Calculated properties

TlCuZn7Be7S16 (Cm)
functional: r2SCAN
density: 3.84 g/cm³
energy above competing phases: 69 meV/atom
cohesive energy: 3.75 eV/atom